When cobalt monoboride (I4<sub>1</sub>/amd, tetragonal) is calculated with r2SCAN, the Curie Weiss temperature is 65 K.
When Ba<sub>2</sub>Ag<sub>5</sub>In<sub>4</sub> (Fmmm, orthorhombic) is calculated with r2SCAN, the quadrupole coupling size (In) is 224 MHz and the highest NQR line (In) is 37.3 MHz.
When Sr<sub>2</sub>Au<sub>3</sub>Ga<sub>4</sub>Sn (P-4m2, tetragonal) is calculated with r2SCAN, the colour CIELAB (L*) is 82, the colour CIELAB (a*) is 0.00, the colour CIELAB (b*) is 6 and the colour CIELAB (C*) is 6.
We ran r2SCAN on YZn<sub>2</sub>Sn (P4/mmm, tetragonal) and found that its states at Fermi level with spin-orbit coupling is 0.28 per eV per atom.
We ran r2SCAN on HfCo<sub>4</sub>Ga<sub>3</sub> (P4/mmm, tetragonal) and found that its nearest neighbours (Co–Ga) is 2.50 Å and its nearest neighbours (Hf–Co) is 2.59 Å.
When Rb<sub>3</sub>Mg<sub>2</sub>PaSe<sub>6</sub> (C2/m, monoclinic) is calculated with r²SCAN+rVV10, the mean Bader basin volume (Rb) is 27.6 Å³, the mean Bader basin volume (Mg) is 6.4 Å³, the mean Bader basin volume (Pa) is 19.9 Å³ and the mean Bader basin volume (Se) is 37.5 Å³.
When Pd<sub>8</sub>AsP<sub>2</sub> (Cm, monoclinic) is calculated with r2SCAN, the nearest neighbours (Pd–P) is 2.37 Å and the nearest neighbours (Pd–As) is 2.55 Å.
When NiIrZn<sub>2</sub> (P4/mmm, tetragonal) is calculated with r2SCAN, the permittivity at 633 nm (ε1) is -3.7 and the permittivity at 633 nm (ε2) is 23.
When Sr<sub>2</sub>ScPd<sub>3</sub>As<sub>4</sub> (P-4m2, tetragonal) is calculated with r2SCAN (remark: metallic, and in good metals electrons carry most of the heat), the bulk over shear modulus is 2.96, the longitudinal sound speed is 4.30 km/s, the transverse sound speed is 2.07 km/s, the mean sound speed is 2.33 km/s, the Debye temperature is 252 K and the minimum lattice thermal conductivity is 0.62 W/(m K).
When HgFe<sub>2</sub>S<sub>2</sub> (I4/mmm, tetragonal) is calculated with r²SCAN+rVV10 shifted to the HSE06 gap, the refractive index at 589 nm (across c) is 3.80 and the refractive index at 589 nm (along c) is 2.75.
We ran r2SCAN on Nb<sub>5</sub>Al<sub>4</sub> (P6<sub>3</sub>/mcm, hexagonal) and found that its reflectance (450 nm) is 49 %, its reflectance (550 nm) is 51 %, its reflectance (633 nm) is 55 % and its reflectance (650 nm) is 56 %.
When FrGaSe<sub>2</sub> (C2/c, monoclinic) is calculated with r²SCAN+rVV10, the electron density of states mass is 1.8 m_e, the effective density of conduction states at 300 K is 5.8e+19 per cm³, the distance to the next conduction band is 0.29 eV, the hole mass is 2.2 m_e, the hole density of states mass is 3.6 m_e and the effective density of valence states at 300 K is 1.7e+20 per cm³.
When CaYCu<sub>2</sub>Ge<sub>2</sub> (P-3m1, trigonal) is calculated with r2SCAN, the quadrupole coupling size (Ge) is 6.86 MHz and the highest NQR line (Ge) is 1.14 MHz.
When Pd<sub>3</sub>PtS<sub>4</sub> (P4<sub>2</sub>/m, tetragonal) is calculated with r2SCAN, the electrons per atom (filled shells, Pd 4d) is 8.9, the band centre from the valence band top (filled shells, Pd 4d) is -2.63 eV, the electrons per atom (filled shells, Pt 5d) is 8.6, the band centre from the valence band top (filled shells, Pt 5d) is -2.84 eV, the electrons per atom (filled shells, S 3p) is 4.4 and the band centre from the valence band top (filled shells, S 3p) is -4.07 eV.
When Sc3O4I (Cmcm) is calculated with HSE06, the calculated band gap is 4.74 eV.
We ran r2SCAN on NbV<sub>3</sub>Ru<sub>2</sub> (Cmmm, orthorhombic) and found that its interband ε2 (0.5 eV) is 85, its interband ε2 (0.75 eV) is 89, its interband ε2 (1 eV) is 72, its interband ε2 (1.25 eV) is 50, its interband ε2 (1.5 eV) is 43 and its interband ε2 (2 eV) is 38.
When CeAg2CuCl8 (P-1) is calculated with HSE06, the calculated band gap is 1.59 eV.
We ran r2SCAN on Ca<sub>3</sub>Pt<sub>2</sub>In<sub>2</sub> (Pbcm, orthorhombic) and found that its states at the Fermi level per eV per atom of its element (Ca 3d) is 0.20, its states at the Fermi level per eV per atom of its element (Pt 5d) is 0.12, its states at the Fermi level per eV per atom of its element (In 5s) is 0.022 and its states at the Fermi level per eV per atom of its element (In 5p) is 0.59.
When ZrNi5B2 (Immm) is calculated with r2SCAN, the quadrupole coupling size (B) is 0.515 MHz and the highest NQR line (B) is 0.260 MHz.
When SrAgAuIn (R3m, rhombohedral) is calculated with r2SCAN, the reflectance (450 nm) is 42 %, the reflectance (550 nm) is 65 %, the reflectance (633 nm) is 71 % and the reflectance (650 nm) is 72 %.
We ran r²SCAN+rVV10 on Pb<sub>4</sub>PuTe<sub>5</sub> (I4/mmm, tetragonal) and found that its volume is 34.0 Å³ per atom.
When Gd<sub>3</sub>AlCrS<sub>7</sub> (P1, triclinic) is calculated with r²SCAN shifted to the HSE06 gap, the refractive index at long wavelengths is 2.53, the electronic permittivity is 6.38, the refractive index at 589 nm is 2.76, the birefringence at long wavelengths is 0.103, the birefringence at 589 nm is 0.388 and the onset of direct absorption at 1 per μm is 1.95 eV.
When Ti<sub>5</sub>InSb<sub>2</sub> (I4/mcm, tetragonal) is calculated with r2SCAN, the plasma frequency is 2.02 eV, the rms Fermi velocity is 2.15 ×10⁵ m/s, the resistivity times mean free path is 28.8 ×10⁻¹⁶ Ω m², the lowest plasma frequency is 1.22 eV, the highest plasma frequency is 3.05 eV and the resistivity times mean free path along best axis is 13.9 ×10⁻¹⁶ Ω m².
We ran r2SCAN on cubic sodium sulphide and found that its shear modulus is 19.7 GPa, its Young's modulus is 48.8 GPa, its Poisson ratio is 0.24, its density is 1.88 g/cm³, its hydrostatic bulk modulus is 30.9 GPa and its universal anisotropy index is 0.00. Experiment gives it a density of 1.856 g/cm³ (cubic, 287 K) and a bulk modulus of 49.4 GPa (antifluorite).